DFT results

We ran r2SCAN+rVV10 on triclinic Co2B2O3Se3 [P1] and found that its crystal density is 4.73 g/cc, its energy relative to competing phases is 81 meV/atom, its cohesive energy is 5.31 eV per atom and its total DOS at the Fermi energy is 0.11 per eV per atom.